First-principles data

the reaction cyclo[C(CH2CH)CH(O)CHCHCHCH]* + O* → cyclo[C(CHCH)CH(O)CHCHCHCH]* + OH* on Ru(10-11) by rev-vdW-DF2 (remark: this method missed its lab check) -> activation barrier with respect to the separately adsorbed reactants 1.36 eV
a-InGaZnO4 (cooling rate 270 K/ps), Ga atom (bonded to 4 O at 1.84 to 1.85 Å) (the lower in coupling of 2 such), pristine structure from quench run 6 by r2SCAN with semicore states (remark: such values missed their lab check; a learned potential made the glass) -> NQCC C_Q for Ga-71 11.4 MHz